Simulation summary

crystal; symmetry; method; E_f [eV atom⁻¹]
orthorhombic CuNaPO4; P2_12_12_1; r2SCAN meta-GGA; -2.0